Computed values

At the optB88-vdW//rev-vdW-DF2 level, the reaction CCHCHO* → CCHCO* + H* on Cu(111) (remark: not checked against measurements) shows a reaction energy (each species adsorbed separately) of 0.87 eV.
According to DD-RSH-CAM, a titanium dopant on a cerium site in ceria (CeO2) (No. 225) (remark: less sure for a partly filled d or f shell; r2SCAN misplaces the host's 4f levels; this method missed its lab check) has a transition level above valence band (+4/+3) of 0.96 eV, a transition level below conduction band (+4/+3) of 4.18 eV, a transition level above valence band (+3/+2) of 1.67 eV, a transition level below conduction band (+3/+2) of 3.47 eV, a transition level above valence band (+2/0) of 1.89 eV and a transition level below conduction band (+2/0) of 3.24 eV.
According to ωB97M-V/SMD//B3LYP-D4, the aqueous cleavage of the Si-Si bond of Si(OSiH3)(SiH3)(OH)-SiH3 (a cluster model of silicon with oxygen) by F⁻ (with 3 extra explicit water molecules and 1 M etchant, via an associative route) (remark: this method missed its lab check) has a Gibbs energy barrier at 25 °C (largest rise from the reactants or any minimum reached first) of 48.5 kJ/mol, a log10 of the Eyring rate per bond in s⁻¹ (25 °C, 1 mol/L of etchant) of 4.3 and a log10 of the second-order Eyring rate constant per bond in L mol⁻¹ s⁻¹ (25 °C, dilute limit) of 4.3.
At the transition-state theory with Eckart tunneling on r2SCAN-D4//ωB97X-D3(BJ) level, the gas-phase protolysis Ni(CH2CHCH2)Cp + N2H4 → Ni(NH2NH)Cp + CH3CHCH2 (remark: the same calculation in ωB97M-V missed its lab check on rates) shows a log10 of the rate constant in cm³ molecule⁻¹ s⁻¹ (100 °C, high-pressure limit) of -20.9, a log10 of the rate constant in cm³ molecule⁻¹ s⁻¹ (200 °C, high-pressure limit) of -19.5, a log10 of the rate constant in cm³ molecule⁻¹ s⁻¹ (300 °C, high-pressure limit) of -18.6 and a log10 of the rate constant in cm³ molecule⁻¹ s⁻¹ (400 °C, high-pressure limit) of -17.9.
According to r2SCAN+SOC + Boltzmann transport with a constant mean free path, skutterudite SrRu4Sb12 (relaxed using the r2SCAN functional) (remark: not checked against measurements) has a transverse orbital magnetoresistance Δρ/ρ (averaged over three axes, with field times mean free path at 100 T nm) of 2.8 %, a transverse orbital magnetoresistance Δρ/ρ (averaged over three axes, with field times mean free path at 1000 T nm) of 73 %, a longitudinal orbital magnetoresistance Δρ/ρ (averaged over three axes, with field times mean free path at 100 T nm) of 1.1 % and a longitudinal orbital magnetoresistance Δρ/ρ (averaged over three axes, with field times mean free path at 1000 T nm) of 17 %.
At the PBE0-D3(BJ) on r2SCAN+rVV10 geometries level, the reaction In-O + HF → In-F + H-O of one molecule with one In-O bond in amorphous In2O3 (at one 2.14 Å bond picked as typical, with the attacked In bonded to 6 O, and the leaving O to 3 In at angles of 100° and 118° to the bond) (remark: the same calculation in r2SCAN+rVV10 missed its lab check on reaction energies; a learned potential made the glass; other bonds change too; the search is unsure in glasses with a metal; the molecule falls apart with no barrier; the attacked bond doesn't fully break) shows a reaction energy (from the free gas and the empty glass, negative if favourable) of 0.12 eV.
At the r2SCAN+rVV10 level, wurtzite AlN with Sr on 12.5% of the cation sites and Zr on 12.5% of the cation sites (stress-free, one quasi-random Al36Sr6Zr6N48 cell) shows a volume per cation site of 24.02 Å³, a c/a ratio of 1.577 and a mean internal parameter u of 0.3860.
At the transition-state theory on optB88-vdW//r2SCAN+rVV10 (no better than guessing on published processes) level, the initial uptake of MoCl5 after the inhibitor (dimethylamino)trimethylsilane (100 Pa; a layer with a one-molecule gap in each cell wherever it stays) on TiN(111), with a full layer of NH in the places of the next N versus amorphous SiO2 with 4.1 OH per nm² (P_prec = 10 Pa) (remark: r2SCAN+rVV10 missed its lab check on sticking probabilities; first steps on ideal surfaces, not a film's selectivity; one patch of a glass that a learned potential made; the slab has a lower form; this approach missed its lab check on selectivity) shows a log10 of the uptake rate on NH-covered TiN over that on SiO2 (250 °C) of 5.6.
According to harmonic transition-state theory on optB88-vdW//rev-vdW-DF2, the reaction Ta(CH3OH)N* → TaN* + CH3OH* on N-terminated ε-TaN(10-11) (remark: the same calculation in rev-vdW-DF2 missed its lab check on barriers; the barrier may be far too high, as the path may not begin at the reactant's lowest pose) has a log10 of the forward rate constant in s⁻¹ (200 °C) of 0.1, a log10 of the forward rate constant in s⁻¹ (300 °C) of 2.3, a log10 of the forward rate constant in s⁻¹ (400 °C) of 3.8 and a log10 of the backward rate constant in s⁻¹ (300 °C, per site at unit coverages) of 1.5.
At the optB86b-vdW on r2SCAN geometries level, platinum diffusing by the vacancy mechanism in cubic hafnium nitride (HfN) (No. 225) (substitutional on the Hf site, paired with a Hf vacancy, chemical potentials limited by the elemental phases or spontaneous vacancy formation, competing compounds neglected) (remark: the same calculation in r2SCAN missed its lab check; diffusion in real samples may be far faster) shows an activation energy of diffusion with equilibrium vacancies (Hf-rich) of 4.56 eV and an activation energy of diffusion with equilibrium vacancies (N-rich) of 2.90 eV.
At the PBE0-D3(BJ) level, the gas-phase reaction BH2(NMe2) → BH(NMe2) + H shows a B-H distance to the leaving ligand in the reactant of 1.197 Å, a total Wiberg-Mayer bond order to the leaving ligand of 0.98, a relaxed force constant of the bond that breaks of 369 N/m, a Bader charge on the leaving ligand in the reactant of -0.64 e and an electronic dissociation energy to unrelaxed fragments of 451 kJ/mol.
According to PW6B95-D3(BJ)//ωB97X-D3(BJ), the encounter complex in the gas-phase protolytic reaction of ScCl3 with HI yielding ScCl2I and HCl (spin multiplicity 1) (remark: not checked against measurements) has an enthalpy at 298 K relative to the separated reactants of -55.1 kJ/mol.